Simulation summary

osmium monosilicide (space group Pm-3m, cubic), Si randomly substituted for Os, Os-site fraction 12%, overall site fraction 6.1/100, no phonons, direction-averaged by r²SCAN + Kubo-Greenwood on PBEsol geometries (remark: not checked against measurements; spin-orbit coupling, which is left out, would probably raise it; many defects may have changed form on relaxing) → residual resistivity 71.1 μΩ cm, residual resistivity per defect concentration 12 μΩ cm per % of sites